First-principles data

We ran SevenNet-0 (machine-learned potential) on Hg₂SSe (space group P4̄m2, #115) (on the lattice of Cd2SSe) and found that its C44 is 5.72 GPa, its Poisson's ratio (Hill) is 0.435, its aggregate compressional wave velocity VP is 2.837 km/s, its polycrystalline transverse sound velocity is 0.963 km/s and its θD^el is 107.3 K. We ran r2SCAN+D3(BJ) on B1 SnC and found that its atomic volume is 13.2 Å^3/atom.